DFT results

| compound | space group | theory | remark | B/G | longitudinal speed of sound [km/s] | transverse sound velocity [km/s] | Debye sound velocity vD [km/s] | TD [K] | amorphous limit of the lattice thermal conductivity [W/m-K] |
|---|---|---|---|---|---|---|---|---|---|
| RhSeF | No. 12 | r²SCAN+rVV10 | - | 2.08 | 3.47 | 1.88 | 2.10 | 244 | 0.62 |
| Bi2FeO6 (bismuth iron oxide) | No. 136 | r²SCAN+U | metallic, and in good metals electrons carry most of the heat | 2.46 | 5.48 | 2.82 | 3.15 | 398 | 1.1 |
| NbVWMo intermetallic | No. 216 | r²SCAN | metallic, and in good metals electrons carry most of the heat | 3.54 | 5.39 | 2.44 | 2.75 | 328 | 0.91 |
| C4H16In2N2S7Sb2 | No. 15 | r²SCAN+rVV10 | - | 1.77 | 3.18 | 1.80 | 2.01 | 246 | 0.64 |